{"compound": "Pb2CGe", "space_group": "P63mc", "system": "+2.4% strain applied along the [1-100] axis", "method": "MACE-MPA-0 (machine-learned potential)", "E(ε) − E(0) [meV atom⁻¹]": 2.010, "σ (uniaxial, tension positive) [GPa]": 1.106}
{"compound": "GaInNAs", "space_group": "R3m", "system": "at 1 GPa", "method": "rVV10", "electronic DOS in a window of about ±0.2 eV centered on the Fermi energy [states/eV per atom]": 0.243}